LiBe2AlSe4 (space group I-42m, no. 121)
functional: r2SCAN
3p orbital population per Al atom (occupied states): 1.6
4p orbital population per Se atom (occupied states): 4.6
mean energy of the filled selenium 4p states measured from the valence band edge: -2.19 eV

Zr6PdSn2 (space group P-62m, no. 189)
functional: r2SCAN
5p orbital population per Sn atom (occupied states): 3.0
occupied Sn 5p band center relative to the Fermi level: -2.63 eV

NiRu4Ir (space group Amm2, no. 38)
functional: r2SCAN
3d orbital population per Ni atom (occupied states): 8.7
occupied Ni 3d band center relative to the Fermi level: -2.14 eV
4d orbital population per Ru atom (occupied states): 7.2
occupied Ru 4d band center relative to the Fermi level: -3.39 eV
5d orbital population per Ir atom (occupied states): 7.8
occupied Ir 5d band center relative to the Fermi level: -4.07 eV

KBiPo2 (space group R-3m, no. 166)
functional: r²SCAN+rVV10
6p orbital population per Po atom (occupied states): 4.6
mean energy of the filled polonium 6p states measured from the valence band edge: -1.30 eV

Ba(OH)I (space group Pnma)
functional: r²SCAN+rVV10
5p orbital population per I atom (occupied states): 5.7
mean energy of the filled iodine 5p states measured from the valence band edge: -0.89 eV

Ag2MnGeS4 (space group Pna21, no. 33)
functional: r2SCAN
4p orbital population per Ge atom (occupied states): 2.2
3p orbital population per S atom (occupied states): 4.8
mean energy of the filled sulfur 3p states measured from the valence band edge: -3.18 eV

Ba3BiFe2O9 (space group P-3m1)
functional: r²SCAN+U
5p orbital population per Ba atom (occupied states): 5.9
occupied Ba 5p band center relative to the Fermi level: -10.69 eV
6s orbital population per Bi atom (occupied states): 1.0
occupied Bi 6s band center relative to the Fermi level: -9.65 eV
6p orbital population per Bi atom (occupied states): 1.1
occupied Bi 6p band center relative to the Fermi level: -4.80 eV

Sc4Pt2Ga (space group R-3m, no. 166)
functional: r2SCAN
4p orbital population per Ga atom (occupied states): 2.7
occupied Ga 4p band center relative to the Fermi level: -2.61 eV

AgSeS2O8 (space group C2/m, no. 12)
functional: r²SCAN+rVV10
2p orbital population per O atom (occupied states): 4.8
mean energy of the filled oxygen 2p states measured from the valence band edge: -4.05 eV

Y2MgGe2 (space group P4/mbm)
functional: r2SCAN
4d orbital population per Y atom (occupied states): 2.2
occupied Y 4d band center relative to the Fermi level: -2.11 eV
4s orbital population per Ge atom (occupied states): 1.4
occupied Ge 4s band center relative to the Fermi level: -8.81 eV
4p orbital population per Ge atom (occupied states): 3.3
occupied Ge 4p band center relative to the Fermi level: -2.67 eV

Ni2Rh2IrPt2 (space group C2/m, no. 12)
functional: r2SCAN
5d orbital population per Pt atom (occupied states): 8.9
occupied Pt 5d band center relative to the Fermi level: -3.91 eV

ordered LaGa0.5Al1.5 (space group Pmm2, no. 25)
functional: r2SCAN
4p orbital population per Ga atom (occupied states): 2.4
occupied Ga 4p band center relative to the Fermi level: -2.02 eV
3p orbital population per Al atom (occupied states): 2.3
occupied Al 3p band center relative to the Fermi level: -2.03 eV